Calculations on an interstitial magnesium atom (Mgᵢ) in monoclinic Al₇InN₈ (Cm) (atomically ordered alloy) with DD-RSH-CAM (remark: this charge state isn't settled) yield a distance from the Mg atom to its nearest neighbour, N (charge +2) of 1.97 Å and a distance from the Mg atom to its nearest neighbour, N (charge 0) of 1.98 Å.
With LAK on r2SCAN geometries, we obtain for 3C-SiC (F-43m) with Ga on 1.56% of the C sites (7.6×10²⁰ cm⁻³) (periodic array of neutral dopants, at the undoped r2SCAN lattice, no spin-orbit coupling) (remark: not checked against measurements) a share of the conduction band edge on Ga of 1.6 % and a spin splitting of the conduction band edge (minority minus majority) of 0.006 eV.
Calculations on the reaction Zr-O + H2O → Zr-OH + H-O of one molecule with one Zr-O bond in amorphous Zr₂Al₂O₇ network (breaking one 2.23 Å bond, chosen for its low saddle-point energy, between an attacked Zr with 7 O ligands and a leaving O linking 3 Zr at 87° and 146° to the bond) with PBE0-D3(BJ) on r2SCAN+rVV10 geometries (remark: the same calculation in r2SCAN+rVV10 missed its lab check on reaction energies; a learned potential made the glass; other bonds change too; the search is unsure in glasses with a metal; the molecule falls apart with no barrier) yield a reaction energy (from the free gas and the empty glass, negative if favourable) of -0.87 eV.
Calculations on wurtzite AlN co-doped with Zn (4.17% of cation sites) and Ge (4.17% of cation sites) (zero pressure, one Al₄₄Zn₂Ge₂N₄₈ SQS) with DFT-LDA (remark: the same calculation in r2SCAN+rVV10 missed its lab check) yield an optical permittivity perpendicular to c of 4.57 and an optical permittivity along c of 4.79.
Calculations on a molybdenum-for-yttrium substitution (MoY) in YAG (Al₅O₁₂Y₃) with r2SCAN meta-GGA yield a Bader charge of the Mo atom (defect charge +3) of 2.82 e, a Bader charge of the Mo atom (defect charge +2) of 2.57 e, a Bader charge of the Mo atom (defect charge +1) of 2.29 e, a Bader charge of the Mo atom (defect charge 0) of 1.91 e and a Bader charge of the Mo atom (defect charge -1) of 1.39 e.
With rev-vdW-DF2 on r2SCAN+rVV10 geometries, we obtain for one Ne atom in amorphous SiO2 (at one cell's lowest site, centred 2.87 Å from the nearest atom of the undisturbed glass, closest contact Ne to O 2.88 Å) (remark: not checked against measurements; a learned potential made the glass) a solution energy (from the free gas, negative if bound) of -0.08 eV.
With transition-state theory on rev-vdW-DF2//r2SCAN+rVV10, we obtain for the reaction O-H* + hexyne → O-(hexyne·H)* (hexyne = 3-hexyne) on Cu₂O(100) with 5.6 bridging OH per 100 Å² (model for the native oxide on copper) (cell footprint 1.43 nm², gas pressure set to 10 Pa) (remark: this method missed its lab check on sticking probabilities; a lower path may exist) a Arrhenius activation energy of the reaction from the adsorbed state (250 °C) of 1.28 eV, a log10 of the rate constant of the reaction from the adsorbed state in s⁻¹ (250 °C) of -1.0, a log10 of the reverse rate constant in s⁻¹ (250 °C) of -5.7 and a log10 of the reaction probability per collision (250 °C) of -12.7.
Calculations on the N-O pair (interstitial N and interstitial O) in Rh (Fm-3m) (108-site supercell) with PBEsol on rescaled r2SCAN geometries (remark: not checked against measurements) yield a binding energy (of the most stable configuration found, positive if they attract) of 0.041 eV.
With optB88-vdW//rev-vdW-DF2, we obtain for *MoCl₂ → *MoCl + *Cl on t-MoSi₂(112) (tetragonal phase, Si-terminated) (remark: this method puts whole depositions too far uphill) a reaction energy (each species adsorbed separately) of -0.24 eV.
With r2SCAN with half a core hole, we obtain for an O atom (neighbours Ga at 1.83 Å (which has 4 O), Zn at 1.96 Å (4 O), In at 2.19 Å (6 O), In at 2.40 Å (6 O)) in non-crystalline In–Ga–Zn oxide with [In]:[Ga]:[Zn] = 5:1:3 (melt-quench model no. 1, without defects, 1 eV smearing, energy calibration from the experimental ZnO peak position) (remark: not checked against measurements; a learned potential made the glass) a peak cross-section of the O K-edge absorption (1st of 3 peaks) of 1.10 Mb, a peak cross-section of the O K-edge absorption (2nd of 3 peaks) of 1.02 Mb and a peak cross-section of the O K-edge absorption (3rd of 3 peaks) of 0.90 Mb.
Calculations on Bi on W's site in W (Im-3m) with PBEsol + defect scattering theory (remark: spin-orbit coupling would change it) yield a residual resistivity in the dilute limit of 9.15 μΩ cm per at.%.
Calculations on the gas-phase reaction SiCl3(NHtBu) → SiCl3 + NHtBu with ωB97M(2)//PBE0-D3(BJ) (remark: not checked against measurements) yield a bond dissociation enthalpy at 298 K of 445.1 kJ/mol.
Calculations on planar-constrained hexagonal h-AlN with 41.7% of the cations replaced by Y (zero pressure, one Al₂₈Y₂₀N₄₈ SQS) with HSE06 on r2SCAN+rVV10 geometries (remark: not checked against measurements) yield an energy relative to the wurtzite phase of 150.0 meV per formula unit.
With r2SCAN+rVV10, we obtain for the band of the Mo-F stretch of F bonded to Mo (mixed with the bend of OH bonded to two Al; the higher in wavenumber of 2 such; one mode per cell) at the reacting site before the step O-H* + O-MoF5* → (O)2MoF4* + HF (earlier: MoF6 binds at O-H and loses F as HF) on hydroxylated α-Al2O3(0001), with 15.3 bridging OH per nm² (1.4 nm² cell) (remark: not checked against measurements) an infrared intensity (per cell, field normal to the surface) of 43 km/mol.
Calculations on hexagonal Laves phase CaMg₂ (crystal structure from r2SCAN) with r2SCAN + Boltzmann transport with a constant relaxation time (remark: this method missed its lab check on Hall coefficients for a constant mean free path) yield an ordinary weak-field Hall coefficient at 295 K (negative if electron-like) (field along a) of 2.69 ×10⁻¹⁰ m³/C, an ordinary weak-field Hall coefficient at 295 K (negative if electron-like) (field along c) of 1.77 ×10⁻¹⁰ m³/C and an ordinary weak-field Hall coefficient at 295 K (negative if electron-like) (averaged over directions) of 2.38 ×10⁻¹⁰ m³/C.
Calculations on polar orthorhombic (Pca21) Hf0.75Zr0.25O2 with La on 12.5% of the cation sites and compensating vacancies on 3.12% of the O sites (stress-free, one quasi-random Hf21Zr7La4O62 cell) with DFT-LDA (remark: not checked against measurements) yield a mean optical permittivity of 5.16.
Calculations on an O atom (bonded to 1 In and 2 Zn; 3.66 Å from the defect) at an O vacancy (charge +2; the missing O was bonded to 3 In; nearest metals In at 2.3 Å, In at 2.4 Å, In at 2.7 Å, Ga at 3.0 Å and Zn at 3.1 Å) in non-crystalline In–Ga–Zn oxide with [In]:[Ga]:[Zn] = 4:2:3 with r2SCAN meta-GGA (remark: not checked against measurements; a learned potential made the glass; includes a lasting rearrangement of the glass; without the cell's charged background, about 0.2 eV higher per unit of positive charge; with the core hole its sign may differ) yield an initial-state O 1s binding-energy shift (relative to its element's mean in the defect-free film) of -0.12 eV and an initial-state O 1s binding-energy shift (relative to the same atom without the defect) of 0.07 eV.
With r2SCAN meta-GGA, we obtain for cubic AsGa (F4̄3m) (pure shear stress on the (001) plane in the [100] direction) a distance between the Ga-As neighbours that the load stretches most (at 33.2% shear strain) of 2.605 Å and a distance between the Ga-As neighbours that the load stretches most (at 35% shear strain) of 2.593 Å.
With HSE06 on r2SCAN geometries, we obtain for a Zn atom (bonded to 4 O at 1.87 to 2.12 Å) in a-InGaZnO₄ (cooling rate 3 K/ps) (pristine, quenched model 5) (remark: such values missed their lab check; a learned potential made the glass) a quadrupole coupling C_Q of ⁶⁷Zn of 29.3 MHz.
With r2SCAN+rVV10, we obtain for the etch step *GaF2 + *N + HF(g) + HF(g) → *GaF2-F + *N-H + HF(g) (HF splitting its H-F bond over GaF2 and N, with a second HF as the proton's relay) on GaN(0001), with three F for every four top Ga atoms (surface area of 1.05 nm² per cell) (remark: not checked against measurements; a barrierless path may exist; a higher saddle may lie on the way; the polar slab has an unscreened field; the saddle covers only a later part of the step) an activation barrier (from the adsorbed state) of 2.24 eV and a transition-state energy (relative to the separated reactants) of -0.36 eV.
Calculations on the reaction O-H* + Zr(NMe2)4 → O-Zr(NMe2)3* + HNMe2 (Zr(NMe2)4 = tetrakis(dimethylamido)zirconium) at a full inhibitor layer of (dimethylamino)trimethylsilane (bound by SiMe3(NMe2) + H* → SiC3H9* + C2H7N; 3.0 per nm²), less one molecule per cell, on hydroxylated monoclinic ZrO2(-111), with 4.5 bridging OH per nm² (1.33 nm² cell) with ωB97M-V//r2SCAN+rVV10 (remark: not checked against measurements; a higher saddle may lie on the way; an unconfirmed saddle) yield a transition-state energy (relative to the separated reactants) of -0.95 eV, an activation barrier (from the adsorbed state) of 0.53 eV and a shift of the transition-state energy by the inhibitor (inhibited less uninhibited surface, each at its best site) of 1.76 eV.
With PBE0-D3(BJ)/SMD//B3LYP-D4 with no outer waters and a literature proton hydration energy, we obtain for the aqueous equilibrium [Zn(C6H4O2)(H2O)4] ⇌ [Zn(C6H4O2)(OH)(H2O)]⁻ + 2 H2O + H⁺ (ligand, in any protonation state: catecholate) (remark: the same calculation in ωB97M-V/SMD missed its lab check; the method's mean absolute error on like measurements is 4.1 log units) a pKa at 25 °C of 7.6.
With DFT (PBEsol), we obtain for rutile-phase TiO₂ containing 2 Al in place of Ti and 1 vacant O site per 12 formula units (minimum-energy configuration among those sampled, fully optimized, Pm symmetry, axes as in undistorted rutile, ordered a ≤ b) (remark: not checked against measurements) a lattice constant a of 4.569 Å, a lattice constant b of 4.569 Å, a lattice constant c of 2.937 Å, a volume per formula unit of 30.64 Å³ and a largest deviation of a cell angle from 90° of 1.4 degrees.
With HSE06 (relaxed in HSE06) + transition-state theory with r2SCAN prefactors, we obtain for an O vacancy holding two H in amorphous In-Ga-Zn oxide (In:Ga:Zn = 2:1:2) (mean over sites) (remark: a learned potential made the glass; not checked against measurements; a larger cell would probably lower r2SCAN's barrier at some sites) a log10 of the lowest-barrier hop's rate per second (charge 0, from two H on metals to one H on metal and a hydroxyl, at 100 °C) of -2.5, a log10 of the lowest-barrier hop's rate per second (charge 0, from two H on metals to one H on metal and a hydroxyl, at 250 °C) of 2.0 and a log10 of the lowest-barrier hop's rate per second (charge 0, from two H on metals to one H on metal and a hydroxyl, at 400 °C) of 4.5.